compound & space group & system & method & remark & result \\
\hline
LaTiNiAs2 (lanthanum titanium nickel arsenide) & I-4m2 & - & PET-OMat-S (machine-learned potential) & - & Voigt–Reuss–Hill shear modulus 33.00 GPa; Young's modulus (Voigt–Reuss–Hill average) 87.86 GPa; second-order elastic constant C11 135.7 GPa; second-order elastic constant C12 75.45 GPa; second-order elastic constant C13 64.64 GPa; second-order elastic constant C33 107.8 GPa \\
HgS2Te2Zn3 & P3m1 & - & Stillinger-Weber (force field) & - & atomic volume 25 Å³/atom \\
CaAuZn2Sn & I4mm & - & SevenNet-l3i5 (machine-learned potential) & - & second-order elastic constant C44 7.69 GPa; Poisson's ratio (Voigt–Reuss–Hill average) 0.429; speed of sound (longitudinal, polycrystalline) 2.923 km s⁻¹; transverse acoustic velocity vT in polycrystalline form 1.031 km s⁻¹; θD from the mean sound velocity 124.4 K \\
chalcopyrite zinc silicon arsenide & - & at 1.5 GPa & SevenNet-0 (machine-learned potential) & - & atomic volume 22 Å³/atom \\
Al6AsGaP6 & R3m & - & r²SCAN & - & atomic volume 21 Å³/atom \\
AsCu6N & Fm-3m & - & SOGGA11 & - & hole effective mass mh* harmonically averaged over directions 0.300 m_e; maximum phonon frequency at Γ (simulation cell) 594.0 cm-1 \\
intermetallic Ba2SrCa7Mg2 & I4mm & - & MACE-MPA-0 (machine-learned potential) & - & transverse acoustic velocity vT in polycrystalline form 1.952 km s⁻¹; θD from the mean sound velocity 185.2 K \\
Na2HgCl3I & P1 & on the lattice of Ag2HgCl3I & HSE06 & - & computed smallest direct gap 3.597 eV \\
InAlSe3 (indium aluminum selenide) & Cc & - & HSE06 & - & atomic volume 28 Å³/atom \\
AgAuIn2Bi2 & F222 & - & MS0 & - & ΔHf 0.0 eV atom⁻¹ \\
L21 AlCo2Ti & - & - & SevenNet-0 (machine-learned potential) & without LO-TO splitting & highest optical phonon frequency at Γ 223 cm-1 \\
SrAuSi (strontium gold silicide) & P63/mmc & - & r2SCAN-L & - & ΔHf -0.6 eV atom⁻¹ \\